According to PBE0-D3(BJ)/SMD//B3LYP-D4 with no outer waters, the complexation reaction [Al(C₃H₂O₄)(H₂O)₄]⁺ + C₃H₂O₄²⁻ → [Al(C₃H₂O₄)₂(H₂O)₂]⁻ + 2 H₂O in water (ligand, in any protonation state: malonate) (remark: the same calculation in ωB97M-V/SMD missed its lab check; the method's mean absolute error on like measurements is 8.8 log units) has a log10 of the association constant at 25 °C of 19.8.
At the r²SCAN-D4/SMD//B3LYP-D4 with no outer waters level, the solution-phase equilibrium HO₂⁻ + [Cd(H₂O)₇]²⁺ ⇌ [Cd(HO₂)(H₂O)₅]⁺ + 2 H₂O (solvent: water) (ligand, in any protonation state: peroxide) (remark: the same calculation in ωB97M-V/SMD missed its lab check; the method's mean absolute error on like measurements is 8.8 log units; a structure keeps a stray imaginary mode) shows a log10 of the association constant at 25 °C of 10.7.
At the DLPNO-CCSD(T)/CBS//B3LYP-D4 plus ωB97M-V/SMD solvation with no outer waters level, the aqueous ligand substitution [Ga(H₂O)₆]³⁺ + C₂H₈N₂ → [Ga(C₂H₈N₂)(H₂O)₄]³⁺ + 2 H₂O (ligand, in any protonation state: ethylenediamine) (remark: the same calculation in ωB97M-V/SMD missed its lab check; the method's mean absolute error on like measurements is 9.5 log units) shows a log10 of the association constant at 25 °C of 19.5.
According to PBE0-D3(BJ)/SMD//B3LYP-D4 with 12 explicit outer waters, the aqueous equilibrium [Ni(H2O)6]²⁺ + CN⁻ ⇌ [Ni(CN)(H2O)5]⁺ + H2O (ligand, in any protonation state: cyanide) (remark: the same calculation in ωB97M-V/SMD missed its lab check; the method's mean absolute error on like measurements is 2.2 log units) has a log10 of the association constant at 25 °C of 10.4.
According to ωB97M-V/SMD//B3LYP-D4 with no outer waters, the formation of [Au(C₂O₄)(H₂O)₂]⁺ from [Au(H₂O)₄]³⁺ and C₂O₄²⁻ in aqueous solution with release of 2 H₂O (ligand, in any protonation state: oxalate) (remark: this method missed its lab check; the method's mean absolute error on like measurements is 8.1 log units) has a log10 of the association constant at 25 °C of 40.2 and a ΔG° of reaction at 25 °C of -229.4 kJ mol⁻¹.
At the ωB97M-V/SMD//B3LYP-D4 with 12 explicit outer waters level, the aqueous-phase complex formation equilibrium [Au(H₂O)₄]³⁺ + C₃H₃N₂⁻ ⇄ [Au(C₃H₄N₂)(OH)(H₂O)₂]²⁺ + H₂O (ligand, in any protonation state: pyrazole) (remark: this method missed its lab check; the method's mean absolute error on like measurements is 1.8 log units) shows a log10 of the association constant at 25 °C of 27.2 and a ΔG° of reaction at 25 °C of -155.5 kJ mol⁻¹.
At the LC-ωPBE-D3(BJ)/SMD//B3LYP-D4 with no outer waters level, the solution-phase equilibrium C₃H₆NO₃⁻ + [Ni(H₂O)₆]²⁺ ⇌ [Ni(C₃H₆NO₃)(H₂O)₄]⁺ + 2 H₂O (solvent: water) (ligand, in any protonation state: L-serinate) (remark: the same calculation in ωB97M-V/SMD missed its lab check; the method's mean absolute error on like measurements is 8.8 log units) shows a log10 of the association constant at 25 °C of 16.1.
At the r²SCAN-D4/SMD//B3LYP-D4 with 12 explicit outer waters level, complex formation in water (C₆H₄NO₂⁻ + [Ru(H₂O)₆]³⁺ ⇌ [Ru(C₆H₄NO₂)(H₂O)₄]²⁺ + 2 H₂O) (ligand, in any protonation state: picolinate) (remark: the same calculation in ωB97M-V/SMD missed its lab check; the method's mean absolute error on like measurements is 1.9 log units) shows a log10 of the association constant at 25 °C of 17.3.
At the PBE0-D3(BJ)/SMD//B3LYP-D4 with 12 explicit outer waters level, the aqueous-phase ligand exchange [Co(H₂O)₆]²⁺ + C₂H₂N₃⁻ → [Co(C₂H₂N₃)(H₂O)₅]⁺ + H₂O (ligand, in any protonation state: 1,2,3-triazole) (remark: the same calculation in ωB97M-V/SMD missed its lab check; the method's mean absolute error on like measurements is 2.2 log units) shows a log10 of the association constant at 25 °C of 6.9.
According to PBE0-D3(BJ)/SMD//B3LYP-D4 with 12 explicit outer waters, the aqueous-phase ligand exchange [Co(H₂O)₆]²⁺ + NO₃⁻ → [Co(NO₃)(H₂O)₅]⁺ + H₂O (ligand, in any protonation state: nitrate) (remark: the same calculation in ωB97M-V/SMD missed its lab check; the method's mean absolute error on like measurements is 2.2 log units) has a log10 of the association constant at 25 °C of 1.4.
According to PBE0-D3(BJ)/SMD//B3LYP-D4 with no outer waters, the aqueous equilibrium [BiCl4(H2O)2]⁻ + Cl⁻ ⇌ [BiCl5(H2O)]²⁻ + H2O (remark: the same calculation in ωB97M-V/SMD missed its lab check; the method's mean absolute error on like measurements is 8.8 log units) has a log10 of the association constant at 25 °C of 5.2.
At the ωB97M-V/SMD//B3LYP-D4 with 12 explicit outer waters level, the displacement of one H₂O from aqueous [Fe(H₂O)₆]³⁺ by I⁻ to form [FeI(H₂O)₅]²⁺ (remark: this method missed its lab check; the method's mean absolute error on like measurements is 1.8 log units) shows a log10 of the association constant at 25 °C of -3.3 and a ΔG° of reaction at 25 °C of 18.6 kJ mol⁻¹.
According to DLPNO-CCSD(T)/CBS//B3LYP-D4 plus ωB97M-V/SMD solvation with no outer waters, the reaction [Pb(NH₃)₄(H₂O)]²⁺ + NH₃ ⇌ [Pb(NH₃)₅]²⁺ + H₂O in aqueous solution (remark: the same calculation in ωB97M-V/SMD missed its lab check; the method's mean absolute error on like measurements is 9.5 log units) has a log10 of the association constant at 25 °C of -0.3.
According to ωB97M-V/C-PCM//B3LYP-D4 with no outer waters, [CrF₅(H₂O)]2- + F- = [CrF₆]3- + H₂O (aqueous) (remark: the same calculation in ωB97M-V/SMD missed its lab check) has a log10 of the association constant at 25 °C of 5.8.
At the ωB97M-V/SMD//B3LYP-D4 with no outer waters level, the formation of [Ru(C₂H₆O₇P₂)(H₂O)₄]⁺ from [Ru(H₂O)₆]³⁺ and C₂H₆O₇P₂²⁻ in aqueous solution with release of 2 H₂O (ligand, in any protonation state: 1-hydroxyethane-1,1-diphosphonate) (remark: this method missed its lab check; the method's mean absolute error on like measurements is 8.1 log units) shows a log10 of the association constant at 25 °C of 25.9 and a ΔG° of reaction at 25 °C of -147.9 kJ mol⁻¹.
At the ωB97M-V/C-PCM//B3LYP-D4 with no outer waters level, the complexation reaction [TiF₃(H₂O)₃] + F⁻ ⇌ [TiF₄(H₂O)₂]⁻ + H₂O in aqueous solution (remark: the same calculation in ωB97M-V/SMD missed its lab check) shows a log10 of the association constant at 25 °C of 14.8.
At the ωB97M-V/C-PCM//B3LYP-D4 with no outer waters level, the aqueous-phase complex formation equilibrium [Al(H₂O)₆]³⁺ + H₂PO₂⁻ ⇄ [Al(H₂PO₂)(H₂O)₅]²⁺ + H₂O (ligand, in any protonation state: hypophosphite) (remark: the same calculation in ωB97M-V/SMD missed its lab check) shows a log10 of the association constant at 25 °C of 21.3.
According to ωB97M-V/SMD//B3LYP-D4 with 12 explicit outer waters, F⁻ coordination to aqueous [CdF₃(H₂O)₃]⁻ that releases H₂O and forms [CdF₄(H₂O)₂]²⁻ (remark: this method missed its lab check; the method's mean absolute error on like measurements is 1.8 log units) has a log10 of the association constant at 25 °C of -3.2 and a ΔG° of reaction at 25 °C of 18.0 kJ mol⁻¹.
According to ωB97M-V/SMD//B3LYP-D4 with 12 explicit outer waters, the aqueous ligand substitution [Ru(H₂O)₆]³⁺ + C₂H₆O₂ → [Ru(C₂H₆O₂)(H₂O)₄]³⁺ + 2 H₂O (ligand, in any protonation state: ethylene glycol) (remark: this method missed its lab check; the method's mean absolute error on like measurements is 1.8 log units) has a log10 of the association constant at 25 °C of 0.9 and a ΔG° of reaction at 25 °C of -5.0 kJ mol⁻¹.
According to LC-ωPBE-D3(BJ)/SMD//B3LYP-D4 with no outer waters, the reaction [Co(H₂O)₆]²⁺ + C₇H₆N₂ ⇌ [Co(C₇H₆N₂)(H₂O)₅]²⁺ + H₂O in aqueous solution (ligand, in any protonation state: benzimidazole) (remark: the same calculation in ωB97M-V/SMD missed its lab check; the method's mean absolute error on like measurements is 8.8 log units) has a log10 of the association constant at 25 °C of 3.1.
At the r²SCAN-D4/SMD//B3LYP-D4 with 12 explicit outer waters level, [ZrCl₂(H₂O)₆]²⁺(aq) + Cl⁻(aq) ⇌ [ZrCl₃(H₂O)₄]⁺(aq) + 2 H₂O (remark: the same calculation in ωB97M-V/SMD missed its lab check; the method's mean absolute error on like measurements is 1.9 log units) shows a log10 of the association constant at 25 °C of -1.2.
According to ωB97M-V/SMD//B3LYP-D4 with no outer waters, complex formation in water (C₆H₈N₃O₂⁻ + [Al(H₂O)₆]³⁺ ⇌ [Al(C₆H₈N₃O₂)(H₂O)₃]²⁺ + 3 H₂O) (ligand, in any protonation state: L-histidinate) (remark: this method missed its lab check; the method's mean absolute error on like measurements is 8.1 log units) has a log10 of the association constant at 25 °C of 26.2 and a ΔG° of reaction at 25 °C of -149.6 kJ mol⁻¹.
According to PBE0-D3(BJ)/SMD//B3LYP-D4 with no outer waters, the solution-phase equilibrium C₅H₇O₂⁻ + [Ca(H₂O)₉]²⁺ ⇌ [Ca(C₅H₇O₂)(H₂O)₅]⁺ + 4 H₂O (solvent: water) (ligand, in any protonation state: acetylacetonate) (remark: the same calculation in ωB97M-V/SMD missed its lab check; the method's mean absolute error on like measurements is 8.8 log units) has a log10 of the association constant at 25 °C of 14.0.
At the ωB97M-V/SMD//B3LYP-D4 with 12 explicit outer waters level, the aqueous equilibrium [Al(H2O)6]³⁺ + H2P2O7²⁻ ⇌ [Al(H2P2O7)(H2O)5]⁺ + H2O (ligand, in any protonation state: pyrophosphate) (remark: this method missed its lab check; the method's mean absolute error on like measurements is 1.8 log units) shows a log10 of the association constant at 25 °C of 3.3 and a ΔG° of reaction at 25 °C of -19.0 kJ mol⁻¹.